First-principles data

When Sc2IrAl3 (space group #194) is calculated with r²SCAN, the volume per atom is 17.0 A^3/atom. When Sr2Mn2BiAs3 (space group #44) is calculated with r²SCAN, the volume per atom is 25.0 A^3/atom.